Computed values

1. Ca2BiNbO6 (P4/mmm): PBEsol ρ 5.414 g/cm3, average nearest-neighbour interatomic distance 2.201 Å, lattice parameter a 4.195 Å, c-axis lattice parameter 8.331 Å, Ca-site bond length averaged over the 12 nearest neighbours 2.960 Å
2. YScGaN3 (P3m1, No. 156): PBE CBM effective mass 0.36 mₑ
3. SnMoS4 (P-6m2), +1.5% biaxial strain in the (0001) plane: LDA+SOC calculated band gap 0.0 eV
4. 1T-titanium diselenide: PBE+D3(BJ) ρ 5.551 g/cm3, average nearest-neighbour interatomic distance 2.540 Å, lattice parameter a 3.482 Å, c-axis lattice parameter 5.862 Å, Ti-site bond length averaged over the 6 nearest neighbours 2.540 Å; vs lab value: density 5.26 g/cm³ (hexagonal), a = 3.536, c = 6.021 Å (1T, powder X-ray diffraction)